Computed values

crystal, symmetry, case, functional, remark, fault energy [mJ/m²]
cadmium(II) selenide, F-43m, "twinned slab bounded by two (111) twin boundaries three interplanar spacings apart, both interfaces combined", HSE06 on r2SCAN geometries, not checked against measurements, -1.0
metallic rhodium, Fm-3m, "(111) intrinsic stacking fault, ε∥ = −2% (biaxial, in-plane, tension positive)", PBEsol on r2SCAN geometries, not checked against measurements, 242
BN, P63mc, extrinsic stacking fault on (0001), PBEsol on r2SCAN geometries, not checked against measurements, -307
(111) ISF in fcc Cu0.667Zn0.333 solid solution with random site occupancy, -, unsegregated, r2SCAN meta-GGA, this method missed its lab check, -9.8
carborundum, P6_3mc, "single-layer Shockley stacking fault, (4,2) in Zhdanov's notation, in the (0001) plane, 6H polytype, Zhdanov notation read towards the Si face, 2% biaxial compressive strain in the plane", r2SCAN meta-GGA, not checked against measurements, 2.5
hafnium metal, P6_3/mmc, "four-layer cubic inclusion on (0001), both interfaces combined", LDA on r2SCAN geometries, not checked against measurements, 589
zinc(II) sulfide, F-43m, "coherent (111) twin boundary, rotational twin, n-type, carrier concentration 2×10^20 cm^-3", LDA on r2SCAN geometries, not checked against measurements, 8.5
palladium, Fm-3m, "coherent (111) twin boundary, ε∥ = −2% (biaxial, in-plane, tension positive)", RPBE on r2SCAN geometries, not checked against measurements, 53.4
(111) ISF in fcc Cu0.917Al0.083 solid solution with random site occupancy, -, unsegregated, r2SCAN meta-GGA, this method missed its lab check, 5.4
indium monophosphide, F-43m, "(111) intrinsic stacking fault, 3% compressive strain normal to the plane, including the work done against the constant normal stress", r2SCAN meta-GGA, not checked against measurements, 28.8
aluminium antimonide, F-43m, "(111) intrinsic stacking fault, hole concentration 10×10²⁰ cm⁻³", LDA on r2SCAN geometries, not checked against measurements, 19.9
beryllium telluride, F-43m, "four-layer hexagonal inclusion on (111), both interfaces combined", LDA on r2SCAN geometries, not checked against measurements, 39.6
osmium, P6_3/mmc, coherent (10-11) twin boundary, PBEsol on r2SCAN geometries, not checked against measurements, 802
(111) ISF in fcc Ir0.5Pt0.5 solid solution with random site occupancy, -, unsegregated, RPBE on r2SCAN geometries, the same calculation in r2SCAN missed its lab check, 309
elemental silicon, Fd-3m, "coherent (111) twin boundary, 3% compressive strain normal to the plane, including the work done against the constant normal stress", LDA on r2SCAN geometries, not checked against measurements, 18.4
zinc telluride, F-43m, "coherent (111) twin boundary, rotational twin, n-type, carrier concentration 2×10^20 cm^-3", LDA on r2SCAN geometries, not checked against measurements, 12.2
boron monoarsenide, F-43m, "APB on (110), after in-plane rigid-body translation from the ideal structure, 3% tensile strain normal to the plane, including work against the constant stress", HSE06 on r2SCAN geometries, not checked against measurements, 327
BP, F-43m, "twin lamella three spacings thick on (111), both faces together", LDA on r2SCAN geometries, not checked against measurements, 0.5
ZnO, P63mc, inversion domain boundary of the type IDB* on (10-10), LDA on r2SCAN geometries, not checked against measurements, 189
(111) ISF in fcc Ag0.5Pd0.5 solid solution with random site occupancy, -, unsegregated, r2SCAN meta-GGA, this method missed its lab check, 56.9
InAs, F-43m, "antiphase boundary on (110), after sliding sideways from the ideal structure, under 3% tensile strain along the plane's normal, counting the work against that constant stress", LDA on r2SCAN geometries, not checked against measurements, 359
aluminum monophosphide, F-43m, "twinned slab bounded by two (111) twin boundaries three interplanar spacings apart, both interfaces combined", HSE06 on r2SCAN geometries, not checked against measurements, 15.4
(111) ISF in zb-Ga0.25In0.75As (random alloy), -, unsegregated, HSE06 on r2SCAN geometries, the same calculation in r2SCAN missed its lab check, 28.0
aluminium nitride, P6_3mc, "I1 stacking fault on (0001), εxx = εyy = +2%, with x and y in the plane", PBEsol on r2SCAN geometries, not checked against measurements, 132
zinc monoselenide, F-43m, "(111) intrinsic stacking fault, n = 2×10²⁰ cm⁻³", PBEsol on r2SCAN geometries, not checked against measurements, 21.8
GaN, P63mc, "I1 stacking fault on (0001), with 10×10²⁰ free holes per cm³", HSE06 on r2SCAN geometries, not checked against measurements; the cell has little or no gap, 34.6